Calculated properties

scalar-relativistic CCSD(T) predicts that an isolated pair of neutral O and Y atoms (lowest electronic state found, relative to the separate atoms) (remark: not checked against measurements) has an interaction energy at a separation of 1.3 Å of 2.447 eV, an interaction energy at a separation of 1.4 Å of -1.920 eV and an interaction energy at a separation of 1.5 Å of -4.621 eV. PBEsol ΔSCF on r2SCAN+rVV10 geometries predicts that a surface Zn atom (bonded to 3 O; 1.5 Å below the adsorbate-free surface's top heavy atom) beside reacted AlMe2Cl (split into C2H6Al (on O) and Cl (on Zn)) on (0001)-oriented wurtzite-phase ZnO, surface-hydroxylated to 5.6 bridging OH groups/nm² (coverage 0.92 per nm²) (remark: its lab check passed, but had no case like this; the slab has an unscreened polarization field; the slab's own field lowers the top's lines by roughly 0.2 eV against the substrate's; its calibration, in a metal, may not carry over; other products may be lower) has an E_B(Zn 2p3/2) (adsorbate-free surface E_vac = 0, calibrated to one experimental line) of 1024.76 eV. r2SCAN-D4//ωB97X-D3(BJ) predicts that the GaCl⁺ + NH3 + 2e⁻ channel in electron ionization of gas-phase GaCl(NH3) (remark: not checked against measurements) has a thermochemical onset at 0 K of 10.26 eV. r2SCAN meta-GGA predicts that the point defect F_i in α-quartz silicon dioxide (remark: the guest may have taken a host atom's site) has a Bader charge on F for defect charge state q = +1 of -0.90 e. B2GP-PLYP-D3(BJ)//ωB97X-D3(BJ) predicts that gaseous Cu(acac)2 (name: bis(acetylacetonato)copper) (remark: not checked against measurements; a ground state's spin is unsure) has a first adiabatic ionization energy of 7.93 eV. r2SCAN+rVV10 predicts that an anatase cell of 8 TiO2 units with 2 In and 2 Sb occupying Ti positions (lowest arrangement found, stress-free) (remark: this method missed its lab check; these methods wrongly put other TiO2 phases below rutile) has a ΔE vs. rutile of 137.7 meV per formula unit. DFT (PBEsol) predicts that polar orthorhombic (Pca21) ZrO2 with Y on 6.25% of the cation sites, Ce on 3.12% of the cation sites and compensating vacancies on 1.56% of the O sites (stress-free, one quasi-random Zr29Y2CeO63 cell) (remark: not checked against measurements) has a bulk modulus K (VRH) of 202 GPa and a Hill shear modulus, G_H of 92 GPa. rev-vdW-DF2 predicts that the surface reaction CH4* → CH3* + H* on the Si-terminated IrSi(011) surface (axes b < a < c) (remark: this method missed its lab check) has an intrinsic activation energy of the surface step, from the adsorbed reactant of 1.06 eV and a transition-state energy referenced to the vapour-phase reactant of 0.91 eV. DD-PBE0 on HSE06 geometries gives the point defect Al_Ti in rutile (titania) (charge 0, spin 1/2, about C1 symmetry, nucleus: O with 1 Al at 1.95 Å and 2 Ti at 2.16 to 2.17 Å, with the most spin) an isotropic ¹⁷O hyperfine constant A_iso of -41.8 MHz, an anisotropic ¹⁷O hyperfine coupling constant b (A∥ = a + 2b) of -122 MHz, a nuclear quadrupole coupling constant of ¹⁷O of -13.0 MHz and a Voronoi spin population of the atom of 0.815 electrons. B3LYP-D4/C-PCM predicts that the first activated complex formed when an aqueous H2F3⁻ ion breaks the silicon–oxygen bond of the SiO2 model compound Si(OH)3-OSiH3 (3 further explicit waters, etchant at 1 mol/L, associative path; at this point: Si-F forms and H transfer) has a Si–O(leaving group) distance of 1.633 Å, an abs(ν_imag) of 154 cm-1, a silicon–fluorine separation along the forming bond of 2.193 Å and a ∠(forming bond, bond to LG) of 83 degrees. rev-vdW-DF2 gives GaBr3 adsorbate on the clean (111) surface of copper (coverage 1.14 per nm², intact) (remark: the same calculation in r2SCAN+rVV10 missed its lab check; counts from the monomer, though the vapour can be largely dimers; at best metastable, as a reacted form is lower in r2SCAN+rVV10) an adsorption energy (negative if bound) of -1.93 eV. PBE0-D3(BJ)//ωB97X-D3(BJ) predicts that the gas-phase dissociative ionization e⁻ + AsHPh → AsH + Ph⁺ + 2 e⁻ (remark: not checked against measurements) has a thermochemical onset at 0 K of 11.33 eV. RPBE-D3//r2SCAN+rVV10 predicts that Ti(OMe)4 adsorbed on fluorinated α-Al2O3(0001), with 15.3 bridging F per nm² (coverage 0.73 per nm², intact) (remark: not checked against measurements; counts from the monomer, though the vapour can be largely dimers) has an adsorption energy (negative if bound) of -0.53 eV. rev-vdW-DF2 gives Ru(hfac)2(CO)2 adsorbed on Ru(0001) (hfac: hexafluoroacetylacetonate) (remark: this method missed its lab check) an adsorption energy E_ads (negative = bound) of -3.35 eV and a formation energy (reference states: Ru(s), CH4(g), H2O(g), HF(g), H2(g)) of 19.74 eV. r2SCAN meta-GGA gives an In atom (bonded to 5 O at 2.05 to 2.25 Å) in amorphous In-Zn oxide (In:Zn = 1:1) (defect-free, quenched sample 4) (remark: such values missed their lab check, which had only other elements; a learned potential made the glass) a QCC C_Q for In-115 of 138 MHz and an asymmetry parameter η of the electric field gradient tensor of 0.63. DFT-LDA predicts that polar orthorhombic HfO2 (No. 29) with Sr on 6.25% of cation sites, filling adjacent cation planes perpendicular to the b axis one after another, and compensating vacancies on 3.12% of O sites (stress-free, Hf30Sr2O62 cell, uniform polarization reversal with the polar and spacer layers swapping roles) (remark: the same calculation in r2SCAN+rVV10 missed its lab check; real films switch at far lower fields) has a homogeneous-switching coercive field from the path's steepest slope, forward of 16.6 MV/cm and a homogeneous-switching coercive field from the path's steepest slope, backward of 10.6 MV/cm. B2GP-PLYP-D3(BJ)//ωB97X-D3(BJ) gives the gas-phase dissociation WCl3(NH2) → WCl2(NH2) + Cl (remark: not checked against measurements) a BDE(0 K) of 3.83 eV. HSE06 hybrid DFT predicts that a vacancy of O in HfSiO4 in I41/amd (charge -3, spin 1/2, about Cs symmetry, nucleus: Hf with 6 O at 2.20 to 2.74 Å, 1 Si at 2.53 Å and 1 Hf at 3.06 Å, with the most spin) (remark: the state is in doubt) has a Voronoi spin population of the atom of 0.363 electrons, a l = 0 projected spin population in the atom's PAW sphere of 0.001 electrons, a l = 1 component of the spin population in the atom's PAW sphere of 0.006 electrons and a N_d↑ − N_d↓ in the atom's PAW sphere of 0.254 electrons. harmonic transition-state theory on r2SCAN+rVV10//rev-vdW-DF2 predicts that the reaction SiClCH3* → SiCH3* + Cl* on Si-terminated hexagonal MoSi2(10-11) (remark: the same calculation in rev-vdW-DF2 missed its lab check on barriers; the saddle has no imaginary mode on a rigid slab; the surface itself rearranges) has a log10 of the forward rate constant in s⁻¹ at 200 °C of 10.7, a log10 of the forward rate constant in s⁻¹ at 300 °C of 10.9, a log10 of the forward rate constant in s⁻¹ at 400 °C of 11.1 and a log10 of the backward rate constant in site⁻¹ s⁻¹ at 300 °C and unit coverages of 5.8. scalar-relativistic Hartree-Fock gives an isolated pair of neutral Br and Pt atoms (lowest electronic state found, relative to the separate atoms) (remark: not checked against measurements; lacks spin-orbit coupling, which matters here) an interaction energy at a separation of 1.1 Å of 139.9 eV, an interaction energy at a separation of 1.2 Å of 87.77 eV, an interaction energy at a separation of 1.3 Å of 55.27 eV, an interaction energy at a separation of 1.4 Å of 34.64 eV, an interaction energy at a separation of 1.5 Å of 21.37 eV and an interaction energy at a separation of 1.6 Å of 12.78 eV. r2SCAN ΔSCF on r2SCAN+rVV10 geometries gives a surface Al atom (bonded to 6 Ru and 2 Al, and to F of the adsorbate; 0.1 Å above the adsorbate-free surface's top heavy atom) beside reacted SF6 (split into F3S (on Ru), 2 × F (on Al and Ru) and F (on Al)) on bare RuAl(110) (coverage 1.00 per nm²) (remark: its lab check passed, but had no case like this; other products may be lower) an E_B(Al 2p3/2) − E_B(substrate Al 2p3/2) of 0.64 eV, an initial-state component of the Al 2p3/2 binding energy shift with respect to the substrate line of 0.75 eV and an Al 2p3/2 core-level shift from the substrate line (final-state part only) of -0.11 eV. B3LYP-D4/C-PCM with no outer waters gives aqueous [Cu(H2PO2)(H2O)5]⁺ (octahedral, doublet, ligand bound by 1 O; ligand, in any protonation state: hypophosphite) an O-H bond distance (most positive H) of 0.972 Å, a zero-point energy correction of 393.3 kJ/mol and a coordination number of the Cu center of 6. ωB97M-V//r2SCAN+rVV10 predicts that the etch step (*Si)3SiF + HF(g) + NH3(g) → (*Si)2SiF2 + *SiH + NH3(g) (HF breaking the Si-Si back bond, with NH3 as the proton's relay) on Si(111) with one H bonded to every outermost Si atom (1.15 nm² cell) (remark: not checked against measurements) has a ΔE_co-ads of the two molecules prior to reaction (negative means binding) of -0.88 eV, a ΔE_rxn (separated reactants → separated products) of -0.66 eV, a ΔE_rxn (separated reactants → adsorbed products, before desorption) of -0.84 eV and a desorption energy of the gaseous reaction product of 0.18 eV. PW6B95-D3(BJ)//ωB97X-D3(BJ) predicts that the reaction of Co(CH2CHCH2)(CO)3 with HCOOH to form Co(HCOO)(CO)3 and CH3CHCH2 in the gas phase (remark: the same calculation in ωB97M-V missed its lab check on transition metals' reaction enthalpies) has an enthalpy of reaction at 298 K of -38.2 kJ/mol.